Cd2SnO4 (Pbam)
functional: DFT-r2SCAN
remark: without LO-TO splitting
highest-frequency Γ mode without LO–TO splitting: 612 cm-1

Zr2S3Se (#156)
functional: PBE+D3(BJ)
lowest zone-center optical phonon frequency (negative if imaginary): 31.44 cm-1